Calculated properties

Compound; Symmetry; System; Theory; Remark; Theoretical direct gap Eg,dir [eV]
InGeTe3; #148; -4.5% (0001) biaxial strain, out-of-plane dimension fixed; PBEsol0; doubtful; 1.231